First-principles data

Task: estimate the r²SCAN result for FeGeSi30 [P1].
Answer: electron mass (at 2° from [011]) 0.62 m_e, electron mass (at 22° from [1−10]) 1.3 m_e and electron mass (at 15° from [11−1]) 2.6 m_e

Task: estimate the r²SCAN result for La2Ni3Ru [No. 166].
Answer: reflectance (450 nm) 57 %, reflectance (550 nm) 53 %, reflectance (633 nm) 59 % and reflectance (650 nm) 60 %

Task: estimate the r²SCAN result for La2Au2Al [No. 12].
Answer: volume 25.3 Å³ per atom

Task: estimate the r2SCAN+rVV10 result for C4H10Cl2NOP [No. 14].
Answer: electrons per atom (filled shells, O 2p) 4.9, band centre from the valence band top (filled shells, O 2p) -2.66 eV, electrons per atom (filled shells, N 2p) 4.2, band centre from the valence band top (filled shells, N 2p) -4.11 eV, electrons per atom (filled shells, Cl 3p) 5.3 and band centre from the valence band top (filled shells, Cl 3p) -2.78 eV

Q: What does r²SCAN give for Sc2Mg2Cu2AuZn [No. 115]?
A: The formation energy is -0.38 eV per atom.

Task: estimate the r2SCAN+rVV10 result for Sr2La4Sb3O2 [No. 139].
Answer: states at the Fermi level per eV per atom of its element (Sr 4d) 0.044, states at the Fermi level per eV per atom of its element (La 5d) 0.54, states at the Fermi level per eV per atom of its element (La 4f) 0.062, states at the Fermi level per eV per atom of its element (Sb 5s) 0.001, states at the Fermi level per eV per atom of its element (Sb 5p) 0.027 and states at the Fermi level per eV per atom of its element (O 2p) 0.018

Q: What does r²SCAN give for CaB2C [No. 135]?
A: The mean Bader basin volume (Ca) is 12.0 Å³, the mean Bader basin volume (B) is 8.1 Å³ and the mean Bader basin volume (C) is 15.9 Å³.

Task: estimate the HSE result for Sc3SnTe2 [No. 12].
Answer: calculated band gap with spin-orbit coupling 0.00 eV

Q: What does r²SCAN give for Hf4Ir3Cu [No. 25]?
A: The reflectance (450 nm) is 49 %, the reflectance (550 nm) is 52 %, the reflectance (633 nm) is 51 % and the reflectance (650 nm) is 51 %.

Q: What does r²SCAN give for Y6ScIn2 [C2/m]?
A: The states at the Fermi level is 0.59 per eV per atom.

Task: estimate the r²SCAN result for RuAgZn2 [P4/mmm].
Answer: absorption of a small sphere in water (400 to 700 nm) 15 μm²/μm³ and absorption of a small sphere in water (700 to 1350 nm) 5.0 μm²/μm³

Q: What does r2SCAN+rVV10 give for Cr2IrTe6 [No. 12]?
A: The volume is 25.6 Å³ per atom.